DFT results

LAK on r²SCAN geometries gives an O atom (bonded to 1 In, 1 Ga and 1 Zn; 2.49 Å from the defect) at an O vacancy holding two H (charge +2; as one H on metal and a hydroxyl; the missing O was bonded to 2 In and 1 Zn; nearest metals In at 2.1 Å, Zn at 2.1 Å, In at 2.2 Å, Ga at 2.9 Å and Zn at 3.4 Å) in amorphous InGaZnO4 (cooled at 3 K/ps) (remark: such values missed their lab check; a learned potential made the glass) a quadrupole coupling C_Q of ¹⁷O of 4.68 MHz.